DFT results

PET-OMAD-S (machine-learned potential) gives Ta2Nb3C5 in R-3m a lowest optical phonon at the zone centre (negative if imaginary) of 74.77 cm⁻¹.

r²SCAN gives xenotime YPO<sub>4</sub> a lowest optical phonon at the zone centre (negative if imaginary) of 116.4 cm⁻¹.